{"compound": "Nb2Ni3Si4", "space_group": "P-3m1, No. 164", "method": "DFT (PBEsol)", "heat of formation [eV atom⁻¹]": -0.3}
{"compound": "beryllium diphosphide (BeP2)", "space_group": "P2_1/c, No. 14", "method": "DFT (PBEsol)", "remark": "doubtful", "conduction-band effective mass [m₀]": 0.45}
{"compound": "silica (SiO2)", "space_group": "P4_2/mnm, No. 136", "system": "lattice fixed to that of GeO2", "method": "DFT (PBEsol)", "average distance from each atom to its closest neighbor [angstrom]": 1.863, "mean distance between the silicon site and the 6 closest atoms [angstrom]": 1.893}
{"compound": "LaCoSi2", "space_group": "Cmcm, No. 63", "method": "vdW-DF2", "density of states N(E) averaged over approximately EF ± 0.2 eV [states/eV per atom]": 0.607}
{"compound": "TiCoCu", "space_group": "P4/nmm, No. 129", "method": "DFT (PBEsol)", "density [g/cc]": 7.597, "average distance from each atom to its closest neighbor [angstrom]": 2.452, "a [angstrom]": 3.056, "unit-cell edge length c [angstrom]": 7.974, "minimum distance from Cu to any other atom [angstrom]": 2.493}
{"compound": "Mn5Pt4Au", "space_group": "P4/mmm, No. 123", "method": "PET-OMat-S (machine-learned potential)", "remark": "not the ground state", "arithmetic mean of the Voigt and Reuss shear moduli [GPa]": 57.60, "aggregate Young's modulus Y (VRH) [GPa]": 151.7, "elastic modulus C11 [GPa]": 210.5, "elastic modulus C12 [GPa]": 64.01, "elastic modulus C13 [GPa]": 128.7, "elastic modulus C33 [GPa]": 194.7}
{"compound": "NbMoMgC", "space_group": "P-3m1", "method": "DFT (PBEsol)", "bulk modulus K [GPa]": 135}
{"compound": "NiPt", "space_group": "Amm2, No. 38", "system": "+0.5% axial strain in the [001] direction", "method": "DFT (PBEsol)", "net magnetization [μB/atom]": 0.5, "experimental value": "unstrained NiPt (disordered, Fm-3m): saturation moment per atom 0.25 μB (disordered, vibrating sample magnetometer)"}
{"compound": "Ti4Fe5Ga", "space_group": "P4/mmm, No. 123", "method": "TPSS", "density of states N(E) averaged over approximately EF ± 0.2 eV [states/eV per atom]": 0.339}
{"compound": "CaSnS2", "space_group": "R-3m, No. 166", "method": "mBEEF", "remark": "doubtful: it includes the strain energy of another functional's geometry", "energy relative to the P4/mmm ordering [meV/atom]": 48.07}
{"compound": "hafnium indium carbide MAX phase", "system": "-3% axial strain in the [1-100] direction", "method": "MACE-MPA-0 (machine-learned potential)", "strain energy Es [meV/atom]": 11.72, "longitudinal stress in uniaxial tension (+) or compression (−) [GPa]": -7.142}
{"compound": "Mo5Rh3Ni2", "space_group": "Cm, No. 8", "system": "pressurized to 10 GPa", "method": "r2SCAN meta-GGA", "density of states N(E) averaged over approximately EF ± 0.2 eV [states/eV per atom]": 0.848}
{"compound": "Tl4MnSnF12", "space_group": "R-3m", "system": "at 6 GPa", "method": "DFT-LDA", "largest on-site spin moment [Bohr magnetons]": 2.779}
{"compound": "Au2GeSe3", "space_group": "Imm2, No. 44", "method": "PET-OMat-S (machine-learned potential)", "bulk modulus K [GPa]": 54}
{"compound": "Hf4ZrS9Se", "space_group": "P3m1, No. 156", "method": "r2SCAN+D3(BJ)", "heat of formation [eV atom⁻¹]": -1.9}
{"compound": "epsilon-bismuth oxide", "system": "+2% axial strain in the [100] direction", "method": "GW (G0W0@r2SCAN)", "threshold energy for strong absorption (10 per micrometer) [eV]": 4.133, "reflectivity at 589 nm [%]": 15.58, "RI at 589 nm": 2.304, "extinction coefficient κ (λ = 589 nm)": 0.000, "RI at 193 nm": 2.458, "extinction coefficient κ (λ = 193 nm)": 1.532, "experimental value": "unstrained Bi2O3 (monoclinic, P21/c): refractive index 2.45 (at 589 nm, only one index listed)"}
{"compound": "SnSc6Te10", "space_group": "R-3m, No. 166", "system": "+3% equibiaxial strain in (0001)", "method": "rev-vdW-DF2", "theoretical E_gap [eV]": 0.4}
{"compound": "Pt7Pd", "space_group": "Fm-3m, No. 225", "system": "+2.25% equibiaxial strain in (001)", "method": "r2SCAN meta-GGA", "remark": "doubtful", "direction-averaged in-plane stress σip (positive for tension) [GPa]": 3.730}
{"compound": "ZrVS3Se", "space_group": "Pm", "method": "vdW-DF", "net magnetization [μB/atom]": 0.2}
{"compound": "LiMgPtAs", "space_group": "F-43m, No. 216", "method": "r2SCAN meta-GGA", "density of states N(E) averaged over approximately EF ± 0.2 eV [states/eV per atom]": 0.129, "arithmetic mean of the Voigt and Reuss shear moduli [GPa]": 25.71, "aggregate Young's modulus Y (VRH) [GPa]": 71.02, "elastic modulus C11 [GPa]": 108.6, "elastic modulus C12 [GPa]": 95.42, "elastic modulus C44 [GPa]": 57.86}
{"compound": "AuGaSeTe", "space_group": "P-6m2, No. 187", "system": "lattice fixed to that of InGaSeTe", "method": "r2SCAN+D3(BJ)", "average distance from each atom to its closest neighbor [angstrom]": 2.549, "mean distance between the gold site and the 4 closest atoms [angstrom]": 2.645}
{"compound": "MgMnF6", "space_group": "Fm-3m, No. 225", "system": "up-up-down-down magnetic structure", "method": "DFT (PBEsol)", "net magnetization [μB/atom]": 0.0}
{"compound": "TaMoReSe6", "space_group": "Cm, No. 8", "system": "shear strain of +0.75% between the [001] and [010] directions", "method": "rev-vdW-DF2", "strain energy Es [meV/atom]": 0.143, "shear component of the stress tensor [GPa]": 0.302}
{"compound": "Pt2Cu2Mn", "space_group": "R-3m, No. 166", "method": "PET-OMat-S (machine-learned potential)", "remark": "not the ground state; without LO-TO splitting", "highest optical phonon frequency at Γ [cm-1]": 259}
{"compound": "Sn4HgS5", "space_group": "R-3m, No. 166", "method": "MACE-MPA-0 (machine-learned potential)", "remark": "without LO-TO splitting", "highest optical phonon frequency at Γ [cm-1]": 217}
{"compound": "MgIn2SiO6", "space_group": "R-3, No. 148", "method": "optB88-vdW", "conduction-band effective mass [m₀]": 0.30}
{"compound": "NbMn2Fe", "space_group": "P4/mmm", "method": "SevenNet-0 (machine-learned potential)", "bulk modulus K [GPa]": 209}
{"compound": "Cu2GaFeO4", "space_group": "P-6m2, No. 187", "method": "MACE-MPA-0 (machine-learned potential)", "remark": "without LO-TO splitting", "highest optical phonon frequency at Γ [cm-1]": 656}
{"compound": "Zr2CrAg", "space_group": "P4/mmm, No. 123", "system": "+1% equibiaxial strain in (001)", "method": "SevenNet-l3i5 (machine-learned potential)", "strain energy Es [meV/atom]": 1.115, "direction-averaged in-plane stress σip (positive for tension) [GPa]": 0.965}
{"compound": "Sr3Mg2Ag2Bi4", "space_group": "P-3m1, No. 164", "method": "BLYP", "remark": "doubtful: it includes the strain energy of another functional's geometry", "heat of formation [eV atom⁻¹]": -0.7}
{"compound": "CH6N4O4", "space_group": "P21/c", "system": "at 8 GPa", "method": "HSE06+D3", "theoretical E_gap [eV]": 3.1}
{"compound": "SmFe2C2", "space_group": "I4/mmm, No. 139", "method": "DFT (PBEsol)", "mean atomic volume [A^3/atom]": 12}